Computed values

Within PBE0-D3(BJ) on r2SCAN+rVV10 geometries, one CO molecule in hydrogenated a-C containing 36 atom % H (C96H54 supercell) (at one cell's lowest site, centred 2.3 Å from the nearest atom of the undisturbed glass, closest contact O to H 2.38 Å) (remark: not checked against measurements; the glass is a bond-switching model; for the intact gas, which may also react with the glass) is found to have a solution energy (from the free gas, negative if bound) of -0.16 eV.
the gas-phase ion-pair dissociation e⁻ + CFClI → CFCl⁺ + I⁻ + e⁻ was studied in r2SCAN-D4//ωB97X-D3(BJ) (remark: not checked against measurements), where its thermochemical threshold energy at 0 K equals 8.36 eV.